DFT results

LAK on r²SCAN geometries run on amorphous InGaZnO4 with a low mass density of 5.53 g cm⁻³, Ga atom (bonded to 5 O at 1.84 to 2.27 Å), quenched sample no. 1, free of defects (remark: such values missed their lab check; a learned potential made the glass) finished: gallium-71 quadrupolar coupling C_Q = -20.8 MHz
transition-state theory on r²SCAN+rVV10 run on α-cristobalite SiO2(101) with 4.9 single silanols per nm², reaction O-H* + SiMe3Cl → O-SiMe3* + HCl (first ligand exchange), 1.63 nm² cell (remark: this method missed its lab check on barriers) finished: decadic logarithm of the rate per available site in 1/s, from the gas phase over the barrier, at 1 Torr and 100 °C = -7.0, decadic logarithm of the rate per available site in 1/s, from the gas phase over the barrier, at 1 Torr and 200 °C = -5.5, decadic logarithm of the rate per available site in 1/s, from the gas phase over the barrier, at 1 Torr and 300 °C = -4.4, decadic logarithm of the rate per available site in 1/s, from the gas phase over the barrier, at 1 Torr and 400 °C = -3.7, log10(k/s⁻¹) from the adsorbed state at 100 °C = -2.3, log10(k/s⁻¹) from the adsorbed state at 200 °C = 0.6